Computed values

We ran r²SCAN on ZrW31 in Fm-3m and found that its shear elastic modulus is 155 GPa and its Young's modulus is 398 GPa.
We ran r2SCAN+U on MnMgTe2 in P-4m2, No. 115 and found that its shear elastic modulus is 13 GPa and its Young's modulus is 36 GPa.
We ran r2SCAN+rVV10 on AlIn2As3 in I-4m2, No. 119 and found that its shear elastic modulus is 33 GPa and its Young's modulus is 85 GPa.
We ran r²SCAN on Al3BaSi in I4mm, No. 107 and found that its shear elastic modulus is 38 GPa and its Young's modulus is 95 GPa.